Computed values

| compound | space group | system | theory | remark | formation energy [eV per atom] |
|---|---|---|---|---|---|
| CuSi | P63/mmc | - | SevenNet-0 (machine-learned potential) | - | 0.27 |
| ScPt2Hg | P4/mmm | - | PBEsol | - | -0.71 |
| HfFePtSi₂ | I4̄m2, #119 | - | PBEsol | - | -0.79 |
| MgCdZnSnS4 | I-4 | - | PET-OMAD-S (machine-learned potential) | - | -0.72 |
| SnTiS₂Se₂ | P1̄, #2 | - | r2SCAN+D3(BJ) | - | -0.90 |
| Ti₂In | Cmcm, #63 | - | HSE06 | - | -0.17 |
| Sr₃ZnSb₂O₉ | P3̄m1, #164 | - | PBEsol | - | -2.20 |
| C5H4Cl2OS2 | C2/c | - | r2SCAN+D3(BJ) | - | -0.25 |
| SnGe5Te6 | P2/m | - | WC | doubtful: it includes the strain energy of another functional's geometry | -0.12 |
| TaWAs2 | Imm2 | - | PBEsol | - | -0.28 |
| MgCd3ZnS3Se2 | P1 | P1 order with 47% unlike pairs | SevenNet-0 (machine-learned potential) | - | -0.80 |
| Ni3PtPd3Al | C2/c | - | HSE06 | doubtful: it includes the strain energy of another functional's geometry | -0.43 |
| Cs₂SrSnGeS₄ | Cm, #8 | - | r2SCAN | - | -1.24 |
| GaAl2S3 | C2/m | - | r2SCAN | doubtful: it includes the strain energy of another functional's geometry | -0.94 |
| Cd₂Al₂SiGeO₈F₂ | C2, #5 | - | PBEsol | - | -2.40 |
| Sr₄CaCu | P4/mmm, #123 | - | PET-OMAD-S (machine-learned potential) | - | 0.04 |
| HgInGa₄S₈ | P4̄2m, #111 | - | PBEsol | - | -0.54 |
| EuCoZn₃ | Pm3̄m, #221 | - | SevenNet-l3i5 (machine-learned potential) | - | -0.10 |
| WSn₃S₄Se₄ | R3m, #160 | - | SevenNet-l3i5 (machine-learned potential) | - | -0.38 |
| Cr2WCo5 | Cmmm | - | SevenNet-0 (machine-learned potential) | - | 0.00 |
| SrMgPd₄Sn₂ | R3̄m, #166 | - | OFR2 | doubtful: it includes the strain energy of another functional's geometry | -0.65 |
| Ag5Zn4 | I4/mmm | - | PET-OMat-S (machine-learned potential) | - | -0.01 |
| MoCr₂C | Cmcm, #63 | - | r2SCAN | - | 0.07 |
| ordered Mg₃Si₀.₅Ge₁.₅ | Immm, #71 | - | SevenNet-l3i5 (machine-learned potential) | - | -0.11 |